{"compound": "MgGeSn2N4", "space_group": "C2", "method": "PBE", "CBM effective mass [mₑ]": 0.46}
{"compound": "Ga2AlSb3", "space_group": "P3m1", "method": "PBE", "C44 [GPa]": 24.00}
{"compound": "Rb4GaVF12", "space_group": "P-3m1", "system": "-1.5% uniaxial strain along [0001]", "method": "PET-MAD-S 1.6 (machine-learned potential)", "E_strain [meV/atom]": 0.273, "uniaxial stress (tension positive) [GPa]": -0.320}
{"compound": "WMoO6", "space_group": "P4cc", "system": "-2.25% biaxial strain in the (001) plane, other dimensions held", "method": "PBEsol", "remark": "doubtful", "CBM effective mass [mₑ]": 0.26}